Calculated properties

o-hafnium oxide in Pca2$_{1}$, no. 29, interstitial S atom, at the energy minimum of the migration path by HSE (remark: a rival form or path lies close; not checked against measurements) → relaxation volume (charge +2, Fermi level at the valence band top) 14.5 Å³, relaxation volume (charge +2, Fermi level at the conduction band bottom) 17.3 Å³